DFT results

When a neutral manganese interstitial in BaMnS$_{2}$O$_{8}$ (P321) (36 atoms/cell) is calculated with DFT-r2SCAN, the largest displacement magnitude among host-lattice atoms is 0.213 Å.